HfO2 (space group Pca21), F on O's site next to F on O's site, charge +1, spin 1/2, on the O site with 3 Hf at a mean 2.10 Å and the O site with 3 Hf at a mean 2.10 Å, about C1 symmetry, nucleus: F with 3 Hf at 2.14 to 2.31 Å, part of the defect, 2.31 Å from the atom with the most spin; PBEsol on HSE06 geometries (remark: this charge is never the stable one; the electron may be partly the host's own; in a test radical the isotropic part was over 25% off the all-electron value); isotropic ¹⁹F hyperfine coupling a: 157 MHz; axial ¹⁹F hyperfine coupling b (A∥ = a + 2b): 29.6 MHz